Computed values

Calculations on Sc5NbZn4 [P4/mmm, tetragonal] with r²SCAN yield an imaginary part of the interband dielectric function at 0.5 eV of 50, an imaginary part of the interband dielectric function at 0.75 eV of 24, an imaginary part of the interband dielectric function at 1 eV of 17, an imaginary part of the interband dielectric function at 1.25 eV of 15, an imaginary part of the interband dielectric function at 1.5 eV of 17 and an imaginary part of the interband dielectric function at 2 eV of 16. Calculations on RhPd3Pt3 [R-3, rhombohedral] with r²SCAN yield a size of the spin moment per rhodium atom with spin-orbit interaction included of 1.14 μB, a size of the spin moment per palladium atom with spin-orbit interaction included of 0.33 μB, a size of the spin moment per platinum atom with spin-orbit interaction included of 0.37 μB and a total spin moment (SOC included) of 3.13 μB per formula unit. With r²SCAN, we obtain for Sc5Tc2O12 [C2/m] a minimum technetium–oxygen bond distance d_min of 1.92 angstrom and a minimum scandium–oxygen bond distance d_min of 2.04 angstrom. With r²SCAN, we obtain for Pr2Ir3Ge5 [Ibam, orthorhombic] an unscreened Drude plasma frequency ħω_p of 2.53 eV, a minimum Drude plasma frequency over polarization directions of 2.41 eV, a first (lowest) plasmon energy of 16.97 eV, a solar energy absorption of an opaque layer of 51 %, a visible light transmission (VLT) through a 10 nm film of 30 % and a bandwidth of hyperbolic dispersion of 0.00 eV. With r²SCAN, we obtain for Ti5Ni4P4 [I4/m] a perceptual lightness L* of 74, a redness (a*) of 3, a b* of 0.00 and a colour coordinate C* (CIELAB) of 3. With r2SCAN+rVV10, we obtain for Ca3Bi5 [I-4m2, tetragonal] an unscreened Drude plasma frequency ħω_p of 3.15 eV, a minimum Drude plasma frequency over polarization directions of 2.17 eV, a first (lowest) plasmon energy of 13.29 eV, a negative of the ratio of the real to the imaginary part of the permittivity at 633 nm of 0.51, a solar energy absorption of an opaque layer of 33 % and a visible light transmission (VLT) through a 10 nm film of 21 %. Calculations on Nd(NH2SO3)3·2H2O [P-1, triclinic] with r2SCAN+rVV10 yield an E_form of -1.26 eV atom⁻¹. With r²SCAN, we obtain for Ru3Al2Sn [P4/mmm] an imaginary part of the interband dielectric function at 3 eV of 12 and an imaginary part of the interband dielectric function at 5 eV of 5.4. Calculations on Na2MgSn [P63/mmc] with HSE yield a theoretical minimum direct band gap of 0.50 eV, a theoretical fundamental gap including spin–orbit effects of 0.12 eV and a theoretical minimum direct band gap with spin-orbit coupling of 0.36 eV. Calculations on CaMnSn [P4/nmm] with r²SCAN yield a conduction-band density-of-states effective mass of 1.4 m₀, a 300 K effective density of conduction-band states NC of 4.3e+19 cm^-3, an E(next same-spin CB) − E(lowest CB) of 0.00 eV, a hole mass of 0.46 m₀, a density-of-states mass md* for holes of 1.6 m₀ and an effective density of states at the valence band edge at 300 K of 5e+19 cm^-3. With r²SCAN, we obtain for RbLaSi(CN2)4 [I-4, tetragonal] an E_form of -0.61 eV atom⁻¹. Calculations on Ba2Eu(AsO4)2 [R-3m, rhombohedral] with r²SCAN yield a Vzz(Ba) of -11.2 ×10²¹ V/m², a η of the EFG at Ba of 0.00, a Ba NQCC (absolute value) of 63.8 MHz, a position of the highest-frequency peak in the barium NQR spectrum of 31.9 MHz, a Vzz(Eu) of -21.1 ×10²¹ V/m² and a η of the EFG at Eu of 0.00. Calculations on VCuZn2 [P4/mmm, tetragonal] with r²SCAN yield a Fermi-level density of states of 0.32 per eV per atom. With r2SCAN+rVV10, we obtain for aubertite (CuAl(SO4)2Cl·14H2O) a CBM effective mass of 12.00 m₀. Calculations on NaSnP [P63mc, hexagonal] with r2SCAN+rVV10 yield a conduction-band effective mass parallel to the ab plane of 0.26 m₀ and an electron effective mass along [001] of 0.49 m₀. Calculations on NaLiZnF4 [Cmcm, orthorhombic] with r2SCAN shifted to the HSE06 gap yield an E_onset (direct absorption, α = 1/μm) of 7.35 eV, a theoretical absorption onset energy minus bandgap of 0.03 eV, an E_onset (direct absorption, α = 10/μm) of 7.90 eV, an α at 589 nm (direct transitions only) of 0.00 per μm and an ideal PCE at 0.5 μm absorber thickness (direct transitions only) of 0.0 %.